DFT results

rev-vdW-DF2 predicts that the reaction CoCp(CO)2* → CoCp(CO)* + CO* on Si-terminated CoSi2(111) precovered with 16.1 Si per nm² (1.49 nm² cell) has a Co-C distance in the transition state (breaking bond) of 3.71 Å, a magnitude of the transition state's imaginary frequency (rigid slab) of 15 cm-1, a net Bader charge on the adsorbate in the transition state of -0.63 e and a zero-point correction to the forward barrier of -0.04 eV.